Simulation summary

Calculations on NiPt$_{2}$Zr$_{3}$Ge$_{3}$ in P3m1 (-0.5% biaxial strain parallel to (11$\bar{2}$0)) with PBEsol yield a hole conductivity effective mass (directional harmonic mean) of 0.541 m0, a ΔE vs. the undeformed cell of 0.774 meV/atom and an average in-plane normal stress (+ tensile, − compressive) of -1.363 GPa.